Computed values

## a-InGaZnO₄ at a low density of 5.24 g/cm³, O atom (of a hydroxyl; neighbours Zn at 2.12 Å (which has 4 O), In at 2.29 Å (5 O), In at 2.60 Å (6 O); H at 0.986 Å; 0.99 Å from the defect) at interstitial H (charge +1; as a hydroxyl; nearest metals Zn at 2.6 Å, Zn at 2.6 Å, In at 2.8 Å, In at 2.9 Å and Ga at 3.2 Å)
LAK ΔSCF on r2SCAN geometries results
remark: a learned potential made the glass; without the cell's charged background, about 0.2 eV higher per unit of positive charge
core-level O 1s binding-energy shift (relative to its element's mean in the defect-free film): 0.63 eV

## SiO₂(101) (α-cristobalite, 4.9 Si-H/nm²), reaction HfCl4 → HfCl3* + Cl* (opening one of the surface's Si-O bonds), 1.63 nm² supercell
optB88-vdW//r2SCAN+rVV10 results
remark: r2SCAN+rVV10 missed its lab check on barriers
activation barrier (from the adsorbed state): 1.53 eV
transition-state energy (relative to the separated reactants): 1.02 eV

## 0.25 ML O(hcp)/Ru(0001)-(2×2), Si atom (in SiH; bonded to H, and to 3 Ru of the surface) of reacted SiH4 (split into SiH2 (on Ru) and 2 × H (on Ru)), areal coverage of 0.99 per square nanometer
r2SCAN ΔSCF on r2SCAN+rVV10 geometries results
remark: its lab check passed, but had no case like this; other products may be lower
core-level Si 2p3/2 binding energy (from the Fermi level, calibrated to one measured line): 99.46 eV

## Al2O3 on Ge(001), Ge atom (bonded to 4 Ge at 2.44 to 2.47 Å; 7.6 Å into the Ge from the interface) in a stack
r2SCAN ΔSCF on HSE06 geometries results
remark: atoms' shifts narrowly missed their lab check; one small model of the interface
core-level Ge 2p binding-energy shift (relative to the mean line inside the Ge): 0.00 eV

## otherwise clean Si(001)-2×1, strained by +1.5% in its plane, reaction Cl* + H* → HCl(g) (recombinative desorption) at neighbouring atoms of two dimers in one row (Si-Cl and Si-H), 2.44 nm² cell
rev-vdW-DF2//r2SCAN+rVV10 results
remark: r2SCAN+rVV10 missed its lab check on barriers; no saddle was found
activation barrier: 2.42 eV

## Mo(110) (clean surface), B atom (in BCl; bonded to Cl, and to 4 Mo of the surface) of reacted BCl3 (split into BCl (on Mo) and 2 × Cl (on Mo)), areal coverage of 0.89 per square nanometer
RPBE ΔSCF on r2SCAN+rVV10 geometries results
remark: not checked against measurements; other products may be lower
core-level B 1s binding-energy shift (relative to B bonded to 3 Cl in gaseous BCl3, after adding the adsorbate-free surface's work function): -6.72 eV

## w-AlN:(Hf,C) with Hf substituting 2.08% of cations and C substituting 2.08% of anions, σ = 0, monodomain, single SQS configuration, Al₄₇HfCN₄₇
HSE06 results
remark: not checked against measurements
piezoelectric constant e33: 1.75 C/m²
piezoelectric constant e31: -0.64 C/m²
piezoelectric constant e15: -0.30 C/m²
piezoelectric constant e31,f of a clamped film: -1.17 C/m²

## OH-terminated amorphous HfO₂ (6.7 OH nm⁻²), N atom (bonded to 2 C and Sn; one of 2 alike) of intact adsorbed Sn(NMe2)4, areal coverage of 0.84 per square nanometer
r2SCAN+rVV10 results
remark: one small patch, and a learned potential made the glass; at best metastable, as a reacted form is lower; a bond of the surface opens
bond length N-C: 1.44 Å
bond length N-Sn: 2.07 Å
height above the adsorbate-free surface's top heavy atom: 3.6 Å